Formula & Symmetry & Functional & Result \\
\hline
rhombohedral TlBaSBr & No. 160 & r2SCAN+rVV10 & electric field gradient V$_{zz}$ at Tl -3.02 ×10²¹ V/m²; EFG asymmetry parameter η at the Tl site 0.00; electric field gradient V$_{zz}$ at Ba 1.45 ×10²¹ V/m²; EFG asymmetry parameter η at the Ba site 0.00; magnitude of C$_{Q}$(Ba) 8.30 MHz; frequency of the uppermost Ba NQR line 4.15 MHz \\
LaAu2Sb & Pmmn & r2SCAN & absorptive part of the interband relative permittivity at 3 eV 14; absorptive part of the interband relative permittivity at 5 eV 8.2 \\
trigonal CaNpZrO$_{6}$ & No. 163 & r2SCAN & d$_{NN}$(Np–O) 2.06 Å; d$_{NN}$(Zr–O) 2.11 Å; d$_{NN}$(Ca–O) 2.42 Å \\
trigonal NdSmGeBr$_{2}$ & No. 156 & r2SCAN+rVV10 & formation enthalpy -1.69 eV atom⁻¹ \\
Hf3Cu4Ga2 & P-62m & r2SCAN & volume 15.5 Å^3/atom \\
tetragonal barium indium niobate (Ba$_{2}$InNbO$_{6}$) & No. 123 & r2SCAN & energy spacing of the two uppermost valence bands 0.64 eV \\
MgMn2Ga2 & P4/mbm & r2SCAN & bare intraband plasma frequency ħω_p 3.68 eV; minimum Drude plasma frequency over polarization directions 3.35 eV; position of the lowest plasmon resonance 14.61 eV; −Re(ε)/Im(ε) at a wavelength of 633 nm 0.42; opaque-surface solar absorptance α$_{sol}$ 39 %; fraction of daylight transmitted by a 10-nm-thick film 24 % \\
Sr3CaNi2W2O12 & P1 & r2SCAN+U shifted to the HSE06 gap & index of refraction at 589 nm along a principal axis tilted 48° from b 2.19; n (λ = 589 nm, E at 33° to c) 2.19; refractive index for 589 nm light polarised at an angle of 34° to the a-axis 2.20 \\